| compound | space group | method | remark | result |
|---|---|---|---|---|
| K$_2$HfHF$_5$ | Amm2 | HSE06 hybrid DFT | doubtful: two programs disagree under PBEsol | shortest F–neighbor distance in the first coordination shell 2.059 Å |
| La$_2$C$_2$As$_4$ClF | Pm | r2SCAN meta-GGA | - | shortest F–neighbor distance in the first coordination shell 2.503 Å; longest center-to-vertex distance in the F coordination polyhedron 2.785 Å |